Simulation summary

Crystal	Symmetry	Case	Theory	Remark	Formation energy [eV/atom]	lab value
MoTa₂CN₂	P6̄m2	-	PET-OMat-S (machine-learned potential)	-	-0.68	-
filled skutterudite Fe₄SmP₁₂	-	-	PBE	-	-0.62	-
rutile GeO₂	P4₂/mnm	rutile-type starting structure	PBE	-	-1.61	formation enthalpy = -580.2 kJ/mol (crII, 298.15 K)
RuTi₂LaO₆	Cm	-	PBE	doubtful: it includes the strain energy of another functional's geometry	-2.51	-
Hf₂ZrPb₃O₉	P3̄m1	-	RPBE	doubtful: it includes the strain energy of another functional's geometry	-2.30	-
Ga₂In₂N₃As	Pmm2	-	PET-MAD-S 1.6 (machine-learned potential)	-	-0.15	-
MoTiBa₂O₆	P4/mmm	-	PBE	-	-2.78	-
Fe₃Mn	P6̄m2	-	PBEsol	doubtful: it includes the strain energy of another functional's geometry	-0.02	-
ordered Cd₀.₅Hg₀.₅Te	R3m	-	LDA	doubtful: it includes the strain energy of another functional's geometry	-0.24	-
WMnC₂	Amm2	-	PBEsol	-	0.57	-
YSr₂SbO₆	I4/m	-	PBE	-	-2.69	-
Hf₂TiSi₆	C222	-	LDA	-	-0.59	-
NbZr₂HfO₈	I4̄2m	-	PBEsol	-	-3.28	-
AlB₄N₃P₂	Cm	-	rev-vdW-DF2	-	-0.53	-
WTa₂C₃	C2/m	-	SevenNet-l3i5 (machine-learned potential)	-	-0.37	-
BaSrHfZrO6	F-43m	-	SevenNet-0 (machine-learned potential)	-	-3.33	-
CuFe₂Sb	I4̄2m	-	PBE	-	0.22	-
AgAu	P6̄m2	-	r2SCAN	-	-0.05	Ag0.5Au0.5 (alloy, Fm-3m): formation enthalpy = -0.0412 eV/atom (solid solution)
HgTe₅	Pmna	-	r2SCAN	doubtful: it includes the strain energy of another functional's geometry	0.15	-
SnFeBaTe₄	I4̄	-	PBE	-	-0.46	-
TiPbLa₂O₆	R3̄	-	PBEsol	doubtful: it includes the strain energy of another functional's geometry	-2.89	-
LuLaO₃	R3̄c	-	PBEsol	-	-3.64	-
InBNP	P-6m2	-	MACE-MPA-0 (machine-learned potential)	doubtful: it includes the strain energy of another functional's geometry	0.33	-
TiTa2CN2	P-6m2	-	PBEsol	-	-1.08	-